Simulation summary

HSE06-D3(BJ)//r2SCAN+rVV10 run on methylated amorphous SiO2 with 2.8 × 10¹⁴ Si-CH3/cm² and 1.4 × 10¹⁴ OH/cm² (SiOCH model), reaction O-H* + MoO2Cl2 → O-MoO2Cl* + HCl at a full inhibitor layer of butylphosphonic acid (bound by BuPO3H2 + OH* → PC4H10O3* + H2O; 0.7 per nm²), 1.45 nm² supercell (remark: not checked against measurements; an unconfirmed saddle; one patch of a glass that a learned potential made; the slab may have a lower form) finished: transition-state energy (relative to the separated reactants) = 0.51 eV, activation barrier (from the adsorbed state) = 1.60 eV
r2SCAN on HSE06 geometries run on monoclinic IGZO (P2/m, #10), gold dopant on a gallium site (AuGa), Ga and Zn ordered in rows, charge +1, spin 1/2, about Cs symmetry, nucleus: Au with 5 O at 1.98 to 2.24 Å, part of the defect, 2.24 Å from the atom with the most spin finished: net spin on the atom (in its Voronoi cell) = 0.246 electrons